DFT results

TaSe<sub>5</sub> (Cmcm, No. 63)
functional: r2SCAN+rVV10, harmonic
lowest optical phonon at Γ (negative if imaginary) by r2SCAN: 21 cm⁻¹
highest phonon at Γ without the LO shift by r2SCAN: 313 cm⁻¹
lowest phonon among the waves that double the cell (negative if imaginary) by r2SCAN: -81 cm⁻¹
most imaginary phonon (negative, or 0 if there is none) by r2SCAN: -81 cm⁻¹
top of the phonon spectrum by r2SCAN: 313 cm⁻¹